Calculated properties

Q: What does DD-PBE0 on HSE06 geometries give for Fe on Sn's site in rutile SnO2 (P42/mnm) (charge +1, spin 3/2, about D2h symmetry, nucleus: O with 1 Fe at 1.93 Å and 2 Sn at 2.12 Å, 1.93 Å from the atom with the most spin, mean of 2 alike) (remark: the ground state is unsure; the sign means little, as η is near 1)?
A: The quadrupole coupling eQVzz/h of ¹⁷O is 8.15 MHz.

Task: estimate the r²SCAN result for a freestanding 1.09-nm-thick (110)-oriented thin film of Ir (Fm-3m) (8 atomic planes, ordered array of 9.5 Cl adatoms per nm² on the upper surface, at 300 K, current flow in the [1-10] direction, resolved by projecting onto atom-centered spheres) (remark: magnetic here, unlike the bulk, perhaps spuriously; functionals differ widely on its moments; the adsorbed atoms are so close that they probably repel and overlap).
Answer: share of the ballistic conductance (on the adsorbed Cl) 3.0 %, share of the ballistic conductance (layer 1 from the top) 14.7 %, share of the ballistic conductance (layer 2 from the top) 14.0 %, share of the ballistic conductance (layer 3 from the top) 8.8 %, share of the ballistic conductance (layer 4 from the top) 10.4 % and share of the ballistic conductance (layer 5 from the top) 11.3 %

Q: What does r²SCAN+rVV10//rev-vdW-DF2 give for *CH2C(OH)CHCO → *CH2C(O)CHCO + *H over Ni(111) (remark: not checked against measurements)?
A: The reaction energy (each species adsorbed separately) is -0.63 eV.

Q: What does r²SCAN+rVV10 give for a surface Ru atom (bonded to 9 Ru, and to Xe of the adsorbate; level with the adsorbate-free surface's top heavy atom) beside reacted XeF2 (split into Xe (on Ru) and 2 × F (on Ru)) on adsorbate-free Ru(0001) (coverage 0.99 × 10¹⁴ cm⁻²) (remark: other products may be lower)?
A: The shortest bond length Ru-Ru is 2.58 Å, the longest bond length Ru-Ru is 2.74 Å and the bond length Ru-Xe (to the adsorbate) is 2.93 Å.

Task: estimate the transition-state theory on optB88-vdW//r²SCAN+rVV10 result for the reaction WCl5 → WCl4* + Cl* at a full inhibitor layer of aniline (bound by aniline → C6H6N* + ½ H2; 2.0 per nm²), less one molecule per cell, on clean tungsten (110) surface (10 Pa gas pressure, 1.48 nm² cell) (remark: not checked against measurements; with estimated vibrations).
Answer: log10 of the rate constant of the reaction from the adsorbed state in s⁻¹ (400 °C) 11.2

Task: estimate the r²SCAN-D4//PBE0-D3(BJ) result for the gas-phase reaction [Y(nPr)3]2 → 2 Y(nPr)3 (remark: not checked against measurements).
Answer: dissociation enthalpy at 298 K 187.6 kJ/mol

Q: What does r²SCAN-D4/SMD//B3LYP-D4 give for the aqueous In(OH)2(H2O)-OIn(OH)2(H2O) + F⁻ reaction (In–O cleavage, In2O3 cluster model) (explicit solvation by 3 further H2O, 1 mol dm⁻³ etchant, mechanism in which the metal first coordinates the new ligand) (remark: this method missed its lab check; the change with temperature is unreliable; the metal has fewer neighbors than in many solids, so may react far more easily than its film; the metal may hold too few waters; ωB97M-V's barriers on metals are below measured ones; forms with a further bridge, which can be much lower, were left out)?
A: The log10 of the Eyring rate per bond in s⁻¹ (80 °C, 1 mol/L of etchant) is 8.7.

Task: estimate the HSE06 on r²SCAN+rVV10 geometries result for an unsupported (201) nanosheet comprising 3 cationic layers of antipolar Pbca-ZrO2 (orientation given in the axes of a 10.1 × 5.3 × 5.1 Å cell, both faces clean) (remark: not checked against measurements; the film left that phase as it relaxed, and what it became depends on the search).
Answer: excess energy per surface area (mean of both faces, relative to the crystal) 1.269 J/m², energy relative to the bulk monoclinic (P21/c) phase 1049.6 meV per cation and magnitude of the difference between its faces' vacuum levels 0.00 eV

Q: What does LAK on r²SCAN geometries give for an In atom (bonded to 4 O and 1 H; to 5 O without the defect; 1.94 Å from the defect) at an O vacancy holding one H (charge +1; as H on metal; the missing O was bonded to 3 In and 1 Zn; nearest metals Zn at 1.9 Å, In at 2.1 Å, In at 2.5 Å, In at 2.6 Å and Zn at 3.5 Å) in amorphous In-Ga-Zn oxide (In:Ga:Zn = 2:1:1) (remark: such values missed their lab check, which had only other elements; a learned potential made the glass)?
A: The quadrupole coupling C_Q of ¹¹⁵In is 213 MHz.

Q: What does r²SCAN give for an O atom (bonded to 1 In, 1 Ga and 1 Zn; to 2 In, 1 Ga and 1 Zn without the defect; 3.75 Å from the defect) at an O vacancy (charge 0; the missing O was bonded to 1 In and 2 Ga; nearest metals In at 1.6 Å, Ga at 1.7 Å, Ga at 2.9 Å, In at 3.1 Å and Zn at 3.4 Å) in amorphous oxide with a metal composition of In:Ga:Zn = 1:2:1 (remark: not checked against measurements; a learned potential made the glass; includes a lasting rearrangement of the glass; with the core hole its sign may differ)?
A: The initial-state O 1s binding-energy shift (relative to its element's mean in the defect-free film) is -0.16 eV and the initial-state O 1s binding-energy shift (relative to the same atom without the defect) is -0.15 eV.

Task: estimate the RPBE + transition-state theory with r²SCAN vibrations result for the Al vacancy on the Ca-terminated (311) surface of C15 Al2Ca (lowest-energy termination, no surface reconstruction) (remark: the same calculation in r2SCAN missed its lab check on pure metals' adatoms; a lower path may exist; this ideal face wouldn't be stable in equilibrium).
Answer: log10 of the defect's own diffusion coefficient in cm²/s at 300 °C (across [0-11]) -14.2, log10 of the surface mass-transport diffusivity δD in cm³/s at 100 °C (across [0-11], stoichiometric crystal) -32.0, log10 of the surface mass-transport diffusivity δD in cm³/s at 300 °C (across [0-11], stoichiometric crystal) -23.7 and log10 of the surface mass-transport diffusivity δD in cm³/s at 400 °C (across [0-11], stoichiometric crystal) -21.5

Q: What does r²SCAN give for N_O in alpha-quartz SiO2 (P3_221) (minimum-energy configuration at every charge state) (remark: not checked against measurements)?
A: The relaxation volume (charge -1, Fermi level at the valence band top) is 4.5 Å³, the relaxation volume (charge -1, Fermi level at the conduction band bottom) is -10.4 Å³, the slope of the formation energy with tensile biaxial strain in the (001) plane (charge -1, Fermi level at the valence band top) is -26 meV/%, the slope of the formation energy with tensile strain under uniaxial stress along [100] (charge -1, Fermi level at the valence band top, minimum over orientations) is -17 meV/% and the slope of the formation energy with tensile strain under uniaxial stress along [100] (charge -1, Fermi level at the valence band top, maximum over orientations) is -6 meV/%.

Q: What does r²SCAN+rVV10//rev-vdW-DF2 give for Al/Ni-terminated NiAl(110) with adsorbed PH3 (remark: the same calculation in rev-vdW-DF2 missed its lab check on binding energies)?
A: The harmonic free energy of adsorption at 10 Pa (200 °C) is 0.03 eV, the harmonic free energy of adsorption at 10 Pa (300 °C) is 0.26 eV and the harmonic free energy of adsorption at 10 Pa (400 °C) is 0.48 eV.

Q: What does PBEsol ΔSCF on HSE06 geometries give for an In atom (bonded to 5 O at 2.06 to 2.20 Å; 2.6 Å from the defect's centre; 3.2 Å into the amorphous In3GaZn2O8 from the interface) at N on O's site with added H (charge +3; spin moment 1 μB; 1.8 Å into the amorphous In3GaZn2O8 from the interface) in a stack of non-crystalline HfO2 layer over a non-crystalline In3GaZn2O8 underlayer (remark: atoms' shifts narrowly missed their lab check; one small model of the interface; includes a wider rearrangement of the stack; atoms move off their sites; a lower structure may be missing)?
A: The initial-state part of the In 3d shift (relative to the same atom without the defect) is 0.64 eV and the final-state (screening) part of the In 3d shift (relative to the same atom without the defect) is 0.02 eV.

Q: What does PBEsol at r²SCAN's lattice give for the V_Ga-H_i associate in InGaZnO4 (P2/m) (Ga and Zn ordered in rows, charge -2, Cs symmetry, local vibrational mode: the highest of 3, mainly a stretch of O-H)?
A: The harmonic wavenumber is 3190 cm-1.

Task: estimate the r²SCAN result for an interstitial water molecule (undissociated or as an OH pair) in a-Ga2O3 (charge 0, as a whole molecule, with O bonded to Ga at 2.20 Å) (remark: a learned potential made the glass).
Answer: highest harmonic wavenumber of the defect's atoms, with the host held 3669 cm-1 and Bader charge of that O -1.26 e